When Ga on Si's site near the interface of SiO2 on the polar faces of GaN (5.9 Å into the amorphous SiO2 from interface 1, the Ga face, (0001), of GaN against SiO2, at a site bonded to 4 O) is calculated with HISS (remark: one site in one model; shallow levels aren't counted), the charge state with minimum formation energy at the GaN VBM is 0.00 e and the stable charge state for the Fermi level at the GaN conduction band minimum is -1 e.

When S on N's site with added H near the interface of Al2O3 on GaN(0001) (depth 4.1 Å in the GaN, Ga-polar (0001) face against Al2O3, interface 1) is calculated with HSE06 (remark: one site in one model; shallow levels aren't counted; its depth differs with its charge), the charge state with minimum formation energy at the GaN VBM is 2 e and the stable charge state for the Fermi level at the GaN conduction band minimum is 0.00 e.

We ran HSE06 on an N dangling bond (backed by three Ga) with Se in place of the N near the interface of Si3N4 on the polar faces of GaN (1.1 Å into the GaN from interface 2, the N face, (000-1), of GaN against Si3N4) (remark: one site in one model; shallow levels aren't counted; the defect moves or rebonds away from this site; its depth differs with its charge) and found that its charge state with minimum formation energy at the GaN VBM is 2 e and its stable charge state for the Fermi level at the GaN conduction band minimum is 0.00 e.

We ran HISS on O_i near the Al2SiO5/GaN(0001) interface (0.4 Å into the amorphous Al2SiO5 from interface 2, the N face, (000-1), of GaN against Al2SiO5, bonded to 1 H + 1 N at charge 0, bonded to 2 Al at charge -2) (remark: one site in one model; shallow levels aren't counted; includes a wider rearrangement of the stack; the defect moves or rebonds away from this site) and found that its charge state with minimum formation energy at the GaN VBM is 0.00 e and its stable charge state for the Fermi level at the GaN conduction band minimum is -2 e.

We ran r2SCAN on Ga vacancy near the interface of coherently strained Al0.25Ga0.75N on GaN(0001) (in Al0.25Ga0.75N, 3.5 Å from interface 2 (GaN (000-1), N face, against Al0.25Ga0.75N), 4 N neighbours) (remark: one site in one model; shallow levels aren't counted) and found that its charge state with minimum formation energy at the GaN VBM is 0.00 e and its stable charge state for the Fermi level at the GaN conduction band minimum is -3 e.